DFT results

We ran r²SCAN on antipolar orthorhombic hafnium(IV) oxide (at 600 K) and found that its median mean free path of heat-carrying phonons is 25 nm, its median group velocity of heat-carrying phonons is 3.0 km s⁻¹ and its median relaxation time of heat-carrying phonons is 8.2 ps.

When LaOS (space group Cmce) (at 300 K) is calculated with r²SCAN, the median mean free path of heat-carrying phonons is 29 nm, the median group velocity of heat-carrying phonons is 2.8 km s⁻¹ and the median relaxation time of heat-carrying phonons is 11 ps.